Computed values

Calculations on the reaction MoO2Cl2 → MoO2Cl* + Cl* at a full inhibitor layer of aniline (bound by aniline → C6H6N* + ½ H2; 4.0 per nm²), less one molecule per cell, on Ru(0001), with a quarter layer of O in hcp hollows (2×2) (1.76 nm² cell, gas at 10 Pa) with transition-state theory on r²SCAN+rVV10 (remark: not checked against measurements; an upper limit; with estimated vibrations) yield a log10 of the site-normalised net rate (s⁻¹) at 250 °C, parallel reactions not considered of 4.2, a log10 of the site-normalised net rate (s⁻¹) at 400 °C, parallel reactions not considered of 4.2 and a log10 of the site-normalised net rate (s⁻¹) at 550 °C, parallel reactions not considered of 3.6.

With transition-state theory on ωB97M-V//r²SCAN+rVV10, we obtain for the reaction O-H* + HfCl4 → O-HfCl3* + HCl at a full inhibitor layer of trimethoxy(propyl)silane (bound by Si(nPr)(OMe)3 + H* → SiC5H13O2* + CH4O; 2.0 per nm²), less one molecule per cell, on amorphous WO3 with 4.1 OH/nm² (model of the native oxide on W) (supercell area 1.46 nm², p_gas = 10 Pa) (remark: not checked against measurements; an unconfirmed saddle; one patch of a glass that a learned potential made; other bonds change too; with estimated vibrations) a log10 of the site-normalised net rate (s⁻¹) at 150 °C, parallel reactions not considered of -4.9, a log10 of the site-normalised net rate (s⁻¹) at 250 °C, parallel reactions not considered of -1.5 and a log10 of the site-normalised net rate (s⁻¹) at 350 °C, parallel reactions not considered of 0.7.

Calculations on the reaction Hf(MeCp)2Me2 → Hf(MeCp)2Me* + Me* (Hf(MeCp)2Me2 = dimethylbis(methylcyclopentadienyl)hafnium) on clean C54-TiSi2(001) (supercell area 1.57 nm², p_gas = 10 Pa) with transition-state theory on rev-vdW-DF2//r²SCAN+rVV10 (remark: this method missed its lab check on sticking probabilities; includes a rearrangement of the surface; its electronic state is in doubt; other bonds change too; the product can fall back, so it assumes a further step that takes 1 s; the saddle may be that of another motion; the slab has a lower form) yield a log10 of the site-normalised net rate (s⁻¹) at 150 °C, parallel reactions not considered of 4.0, a log10 of the site-normalised net rate (s⁻¹) at 250 °C, parallel reactions not considered of 3.0, a log10 of the site-normalised net rate (s⁻¹) at 350 °C, parallel reactions not considered of 0.3 and a log10 of the site-normalised net rate (s⁻¹) at 450 °C, parallel reactions not considered of -1.8.

With transition-state theory on rev-vdW-DF2//r²SCAN+rVV10, we obtain for the reaction [C4H9O3P]H* + Ru(EtCp)2 → [C4H9O3P]Ru(EtCp)* + EtCpH (Ru(EtCp)2 = bis(ethylcyclopentadienyl)ruthenium) at a full inhibitor layer of butylphosphonic acid (bound by BuPO3H2 + OH* → PC4H10O3* + H2O; 3.8 per nm²), less one molecule per cell, on OH-terminated disordered RuO2 layer on Ru(0001) at 3.8 OH/nm², modelling native ruthenium oxide (supercell area 1.57 nm², p_gas = 10 Pa) (remark: not checked against measurements; from a constrained structure, not a true saddle; its electronic state is in doubt; one patch of a glass that a learned potential made; the reference layer relaxed to a lower form; with estimated vibrations) a log10 of the site-normalised net rate (s⁻¹) at 150 °C, parallel reactions not considered of -18.8, a log10 of the site-normalised net rate (s⁻¹) at 250 °C, parallel reactions not considered of -15.4 and a log10 of the site-normalised net rate (s⁻¹) at 350 °C, parallel reactions not considered of -13.0.

With transition-state theory on rev-vdW-DF2//r²SCAN+rVV10, we obtain for the reaction C4H9S* → C4H9* + S* at a full inhibitor layer of butanethiol (bound by BuSH → C4H9S* + ½ H2; 5.3 per nm²) on tungsten (110) surface with an ordered (2×1) oxygen adlayer in three-fold hollows at half-monolayer coverage (1.70 nm² surface unit cell) (remark: r2SCAN+rVV10 missed its lab check on layers' densities and losses; a product that is written as adsorbed lies loose; the loss may only thin the layer; the product can fall back, so it assumes a further step that takes 1 s; the product is barely a minimum; the products may lie far above their lowest places; with estimated vibrations) a log10 of the site-normalised net rate (s⁻¹) at 150 °C, parallel reactions not considered of -10.9, a log10 of the site-normalised net rate (s⁻¹) at 250 °C, parallel reactions not considered of -8.8, a log10 of the site-normalised net rate (s⁻¹) at 350 °C, parallel reactions not considered of -7.3 and a log10 of the site-normalised net rate (s⁻¹) at 450 °C, parallel reactions not considered of -6.3.

With transition-state theory on rev-vdW-DF2//r²SCAN+rVV10, we obtain for the reaction O-[C3H9Si]* + Ir(MeCp)(chd) → O-Ir(chd)* + [C3H9Si]MeCp (Ir(MeCp)(chd) = (1,3-cyclohexadiene)(methylcyclopentadienyl)iridium) at a full inhibitor layer of (dimethylamino)trimethylsilane (bound by SiMe3(NMe2) + H* → SiC3H9* + C2H7N; 2.8 per nm²) on amorphous SiO2 with 4.1×10¹⁴ OH/cm² (supercell area 1.45 nm², p_gas = 10 Pa) (remark: not checked against measurements; from a constrained structure, not a true saddle; one patch of a glass that a learned potential made; the final products' energy is unknown; the slab has a lower form; with estimated vibrations) a log10 of the site-normalised net rate (s⁻¹) at 150 °C, parallel reactions not considered of -49.2, a log10 of the site-normalised net rate (s⁻¹) at 250 °C, parallel reactions not considered of -40.1 and a log10 of the site-normalised net rate (s⁻¹) at 350 °C, parallel reactions not considered of -33.9.

With transition-state theory on optB88-vdW//r²SCAN+rVV10, we obtain for the reaction C2H5O* → C2H5* + O* at a full inhibitor layer of ethanol (bound by EtOH → C2H5O* + ½ H2; 6.7 per nm²) on clean TiN(100) surface (1.78 nm² surface unit cell) (remark: r2SCAN+rVV10 missed its lab check on layers' densities and losses; the product can fall back, so it assumes a further step that takes 1 s; the products may lie far above their lowest places; with estimated vibrations) a log10 of the site-normalised net rate (s⁻¹) at 150 °C, parallel reactions not considered of -8.6, a log10 of the site-normalised net rate (s⁻¹) at 250 °C, parallel reactions not considered of -6.7, a log10 of the site-normalised net rate (s⁻¹) at 350 °C, parallel reactions not considered of -5.6 and a log10 of the site-normalised net rate (s⁻¹) at 450 °C, parallel reactions not considered of -4.8.

Calculations on the reaction Ru(tmm)(CO)3 → Ru(tmm)(CO)2* + CO (Ru(tmm)(CO)3 = tricarbonyl(trimethylenemethane)ruthenium) on Si0.5Ge0.5(100) with Si-OH and Ge-H on every dimer, zigzagging between the two sides of the row (supercell area 1.22 nm², p_gas = 10 Pa) with transition-state theory on optB88-vdW//r²SCAN+rVV10 (remark: r2SCAN+rVV10 missed its lab check on sticking probabilities; one random arrangement of the alloy; with estimated vibrations) yield a log10 of the site-normalised net rate (s⁻¹) at 150 °C, parallel reactions not considered of -12.4, a log10 of the site-normalised net rate (s⁻¹) at 250 °C, parallel reactions not considered of -10.3, a log10 of the site-normalised net rate (s⁻¹) at 350 °C, parallel reactions not considered of -8.9 and a log10 of the site-normalised net rate (s⁻¹) at 450 °C, parallel reactions not considered of -7.9.

With transition-state theory on rev-vdW-DF2//r²SCAN+rVV10, we obtain for the reaction MoF6 → MoF5* + F* at a full inhibitor layer of butanal (bound by butanal → C4H7O* + ½ H2; 5.9 per nm²) on Mo(110) (clean surface) (supercell area 1.54 nm², p_gas = 10 Pa) (remark: not checked against measurements; each molecule is taken to wait as the bound ion; from a constrained structure, not a true saddle; the adsorbed precursor is ionized, so this holds only at about one per cell; the inhibitors move aside, over an unknown barrier; the product can fall back, so it assumes a further step that takes 1 s; the top may be a constrained point on the way into the layer; with estimated vibrations) a log10 of the site-normalised net rate (s⁻¹) at 250 °C, parallel reactions not considered of -7.8, a log10 of the site-normalised net rate (s⁻¹) at 400 °C, parallel reactions not considered of -8.4 and a log10 of the site-normalised net rate (s⁻¹) at 550 °C, parallel reactions not considered of -9.1.

With transition-state theory on optB88-vdW//r²SCAN+rVV10, we obtain for the reaction C6H15Si* + H2O → C6H16OSi + H* at a full inhibitor layer of butyl(dimethylamino)dimethylsilane (bound by SiMe2(nBu)(NMe2) + H* → SiC6H15* + C2H7N; 2.5 per nm²) on amorphous HfO2 with 6.7 OH per nm² (1.19 nm² cell, gas at 10 Pa) (remark: r2SCAN+rVV10 missed its lab check on layers' densities and losses; one patch of a glass that a learned potential made; other bonds change too; the loss may only thin the layer; the saddle may be that of another motion; with estimated vibrations) a log10 of the site-normalised net rate (s⁻¹) at 150 °C, parallel reactions not considered of -7.2, a log10 of the site-normalised net rate (s⁻¹) at 250 °C, parallel reactions not considered of -4.2, a log10 of the site-normalised net rate (s⁻¹) at 350 °C, parallel reactions not considered of -2.3 and a log10 of the site-normalised net rate (s⁻¹) at 450 °C, parallel reactions not considered of -1.1.

With transition-state theory on optB88-vdW//r²SCAN+rVV10, we obtain for the reaction C8H11O2Si* + H* → C6H6 + C2H6O2Si* at a full inhibitor layer of trimethoxy(phenyl)silane (bound by SiPh(OMe)3 + H* → SiC8H11O2* + CH4O; 1.8 per nm²) on amorphous Al2O3 with 7.2×10¹⁴ OH/cm² (1.11 nm² surface unit cell) (remark: r2SCAN+rVV10 missed its lab check on layers' densities and losses; one patch of a glass that a learned potential made; the slab has a lower form; with estimated vibrations) a log10 of the site-normalised net rate (s⁻¹) at 150 °C, parallel reactions not considered of -3.1, a log10 of the site-normalised net rate (s⁻¹) at 250 °C, parallel reactions not considered of -0.1, a log10 of the site-normalised net rate (s⁻¹) at 350 °C, parallel reactions not considered of 2.0 and a log10 of the site-normalised net rate (s⁻¹) at 450 °C, parallel reactions not considered of 3.4.

Calculations on the reaction [C4H9S]* + MoO2Cl2 → Cl* + [C4H9S]MoO2Cl at a full inhibitor layer of butanethiol (bound by BuSH → C4H9S* + ½ H2; 5.7 per nm²), less one molecule per cell, on bare Ir(111) (1.59 nm² cell, gas at 10 Pa) with transition-state theory on optB88-vdW//r²SCAN+rVV10 (remark: not checked against measurements; from a constrained structure, not a true saddle; the adsorbed precursor is ionized, so this holds only at about one per cell; the products lie above the transition state; the separated products may be too high; the top may be a constrained point on the way into the layer; with estimated vibrations) yield a log10 of the site-normalised net rate (s⁻¹) at 250 °C, parallel reactions not considered of -6.7, a log10 of the site-normalised net rate (s⁻¹) at 400 °C, parallel reactions not considered of -4.0 and a log10 of the site-normalised net rate (s⁻¹) at 550 °C, parallel reactions not considered of -2.2.

Calculations on the reaction Ru(chd)(CO)3 → Ru(CO)3* + chd* (Ru(chd)(CO)3 = tricarbonyl(1,3-cyclohexadiene)ruthenium) at a full inhibitor layer of acetylacetone (enol) (bound by Hacac → C5H7O2* + ½ H2; 2.7 per nm²), less one molecule per cell, on Cu(111) (clean surface) (supercell area 1.48 nm², p_gas = 10 Pa) with transition-state theory on r²SCAN+rVV10 (remark: not checked against measurements; a by-product's leaving isn't counted; a higher saddle may lie on the way; the inhibitors move aside, over an unknown barrier; the product can fall back, so it assumes a further step that takes 1 s; with estimated vibrations) yield a log10 of the site-normalised net rate (s⁻¹) at 150 °C, parallel reactions not considered of -1.7, a log10 of the site-normalised net rate (s⁻¹) at 250 °C, parallel reactions not considered of -1.8 and a log10 of the site-normalised net rate (s⁻¹) at 350 °C, parallel reactions not considered of -3.4.

Calculations on the reaction Si-H* + HfCl4 → Si-Cl* + HfHCl3 on Si(110) covered by a monolayer of hydrogen (one atom bound to each uppermost Si) (supercell area 1.25 nm², p_gas = 10 Pa) with transition-state theory on r²SCAN+rVV10 (remark: this method missed its lab check on sticking probabilities) yield a log10 of the site-normalised net rate (s⁻¹) at 150 °C, parallel reactions not considered of -13.3, a log10 of the site-normalised net rate (s⁻¹) at 250 °C, parallel reactions not considered of -10.8, a log10 of the site-normalised net rate (s⁻¹) at 350 °C, parallel reactions not considered of -9.1 and a log10 of the site-normalised net rate (s⁻¹) at 450 °C, parallel reactions not considered of -7.9.

With transition-state theory on optB88-vdW//r²SCAN+rVV10, we obtain for the reaction HfCl4 → HfCl3* + Cl* at a full inhibitor layer of butanethiol (bound by BuSH + OH* → C4H9S* + H2O; 5.8 per nm²), less one molecule per cell, on hydroxylated (0001) surface of hexagonal La2O3 with 10.0 OH groups per nm² (supercell area 1.20 nm², p_gas = 10 Pa) (remark: not checked against measurements; from a constrained structure, not a true saddle; other bonds change too; the inhibitors move aside, over an unknown barrier; the product can fall back, so it assumes a further step that takes 1 s; the slab has a lower form; the surface has many forms, and lower ones may exist; the top may be a constrained point on the way into the layer; with estimated vibrations) a log10 of the site-normalised net rate (s⁻¹) at 150 °C, parallel reactions not considered of -1.8, a log10 of the site-normalised net rate (s⁻¹) at 250 °C, parallel reactions not considered of -2.0 and a log10 of the site-normalised net rate (s⁻¹) at 350 °C, parallel reactions not considered of -2.9.

With transition-state theory on HSE06-D3(BJ)//r²SCAN+rVV10, we obtain for the reaction N-H* + Si(NCO)4 → N-Si(NCO)3* + HNCO on amorphous Si3N4 with 4.3 NH2 and 4.3 NH per nm² (1.16 nm² cell, gas at 10 Pa) (remark: r2SCAN+rVV10 missed its lab check on sticking probabilities; its edge-sharing tetrahedra may be unusually reactive; one patch of a glass that a learned potential made; the slab has a lower form) a log10 of the site-normalised net rate (s⁻¹) at 150 °C, parallel reactions not considered of 2.7, a log10 of the site-normalised net rate (s⁻¹) at 250 °C, parallel reactions not considered of 1.4, a log10 of the site-normalised net rate (s⁻¹) at 350 °C, parallel reactions not considered of 0.5 and a log10 of the site-normalised net rate (s⁻¹) at 450 °C, parallel reactions not considered of -0.2.

With transition-state theory on optB88-vdW//r²SCAN+rVV10, we obtain for the reaction O-H* + HfCl4 → O-HfCl3* + HCl at a full inhibitor layer of (dimethylamino)trimethylsilane (bound by SiMe3(NMe2) + H* → SiC3H9* + C2H7N; 2.8 per nm²) on Co native oxide surface model: wurtzite CoO(0001), 5.7 OH/nm², all bridging (supercell area 1.40 nm², p_gas = 10 Pa) (remark: not checked against measurements; from a constrained structure, not a true saddle; other bonds change too; the inhibitors move aside, over an unknown barrier; the top may be a constrained point on the way into the layer; this method nearly closes the oxide's gap; with estimated vibrations) a log10 of the site-normalised net rate (s⁻¹) at 150 °C, parallel reactions not considered of -17.8, a log10 of the site-normalised net rate (s⁻¹) at 250 °C, parallel reactions not considered of -14.9 and a log10 of the site-normalised net rate (s⁻¹) at 350 °C, parallel reactions not considered of -12.8.